MgZrH4 (R-3m); r2SCAN meta-GGA; ρ_calc: 3.74 g/cm^3; formation energy with respect to competing phases: 21 meV/atom; cohesion energy: 3.23 eV/atom; DOS at the Fermi level: 0.11 per eV per atom
orthorhombic CsO₆TaW (Ima2); r2SCAN, of the electrons alone, at long wavelengths; birefringence Δn: 0.066; index of refraction: 2.132
orthorhombic AsCd₂InS₂ (Imm2); G₀W₀@r2SCAN (with r2SCAN's spin-orbit coupling added); calculated direct QP gap (G₀W₀+SOC): 1.33 eV; calculated minimum direct gap minus fundamental gap from G0W0 with spin-orbit coupling: 0.00 eV
monoclinic GaN₂OP (Cc); r2SCAN meta-GGA; ρ_calc: 3.83 g/cm^3; formation energy with respect to competing phases: -73 meV/atom; cohesion energy: 4.84 eV/atom
triclinic NbO₆Ta₃ (P1̄), (010) face; r2SCAN meta-GGA; surface formation energy: 1.02 J/m^2
Sc2RuZn3 (R-3m); r2SCAN meta-GGA; enthalpy of formation: -0.47 eV/atom
ilmenite-type O₃TiZn (R3̄); HSE06 hybrid DFT; enthalpy of formation: -2.53 eV/atom [experiment: formation enthalpy -309.1 kcal/mol (298 K)]
orthorhombic MgO₃Zn₂ (Cmc2₁), (110) face; r2SCAN meta-GGA; surface formation energy: 1.27 J/m^2
tetragonal N₂RbTa (I4̄2d), (100) face; r2SCAN meta-GGA; surface formation energy: 1.67 J/m^2
cubic CuGa₂ (Fm3̄m); r2SCAN meta-GGA; G: 35 GPa; elastic modulus (E): 94 GPa
trigonal BaBi₆O (P3̄m1); r2SCAN meta-GGA; ρ_calc: 8.40 g/cm^3; cohesion energy: 2.96 eV/atom; DOS at the Fermi level: 0.092 per eV per atom
BeGaBO4 (I212121); r2SCAN meta-GGA; lattice thermal conductivity κa at 300 K from r2SCAN BTE calculations: 29.43 W/m·K; lattice contribution to the thermal conductivity along b at 300 K (Boltzmann transport, r2SCAN meta-GGA): 34.46 W/m·K; κph ∥ c (300 K, BTE, r2SCAN): 31.90 W/m·K; Λ at κ_cum/κL = 0.5 (r2SCAN phonon BTE, 300 K): 107.8 nm; r2SCAN-BTE orientationally averaged lattice thermal conductivity at 300 K in the isotopically pure limit: 32.66 W/m·K; fractional four-phonon contribution to the inverse lifetime of heat-carrying phonons at 300 K from Boltzmann transport theory at the r2SCAN level: 2.2 %